Simulation summary

Compound, Space group, Case, Method, Result
B2NP, P-4m2, "+2.4% biaxial strain in the (110) plane, other dimensions held", GFN1-xTB (tight binding), "energy relative to the unstrained cell 17.50 meV/atom; mean in-plane stress, positive in tension 12.66 GPa"
pseudocubic Si3P4, No. 215, "(110) biaxial strain, ε = -0.75%", GGA-PBEsol, "energy relative to the unstrained cell 1.156 meV/atom; mean in-plane stress, positive in tension -1.348 GPa"
CsZnTlF4, I4mm, +1% uniaxial strain along [001], r2SCAN+SOC, "energy relative to the unstrained cell 0.198 meV/atom; uniaxial stress, positive in tension 0.342 GPa"
Al1 Cr2 Fe1, No. 47, "(001) biaxial strain, ε = +1.2%", PET-OMat-S (machine-learned potential), "energy relative to the unstrained cell 2.672 meV/atom; mean in-plane stress, positive in tension 3.008 GPa"
Al2 In1 P3, No. 119, +3% uniaxial strain parallel to [001], DFT-LDA, "energy relative to the unstrained cell 4.640 meV/atom; uniaxial stress, positive in tension 2.361 GPa"
Ca2 S1 Se2 Sr1, No. 71, "(001) biaxial strain, ε = -1.2%", PET-MAD-S 1.6 (machine-learned potential), "energy relative to the unstrained cell 2.482 meV/atom; mean in-plane stress, positive in tension -1.287 GPa"
C3 Si2 Ti1, No. 186, +3% uniaxial strain parallel to [0001], GGA-PBEsol, "energy relative to the unstrained cell 11.76 meV/atom; uniaxial stress, positive in tension 11.25 GPa"
Ca4 O1 S3, No. 31, [100]–[010] shear strain: +1.2%, BEEF-vdW, energy relative to the unstrained cell 0.047 meV/atom; shear stress 0.049 GPa